DFT results

DFT-HSE06 gives a defect pair of Sn at the Hf position and W at the Hf position in m-HfO2 (q = +1, S = 1/2, approximately C1 symmetry) a summed spin population Σρ(Hf) of 0.03 electrons, a summed spin population Σρ(O) of 0.21 electrons, a summed spin population Σρ(Sn) of 0.00 electrons and a summed spin population Σρ(W) of 0.76 electrons.
DFT-HSE06 predicts that a defect pair of La at the Hf position and Ta at the Hf position in Hf1 O4 Zr1 (Pc, no. 7) (spin-1/2 center of approximate C1 symmetry in the +1 charge state, polar o-phase, Hf and Zr ordered on alternate (001) planes) (remark: a lower, rearranged state exists) has a summed spin population Σρ(Hf) of -0.02 electrons, a summed spin population Σρ(La) of 0.03 electrons, a summed spin population Σρ(O) of 0.99 electrons, a summed spin population Σρ(Ta) of 0.00 electrons and a summed spin population Σρ(Zr) of -0.01 electrons.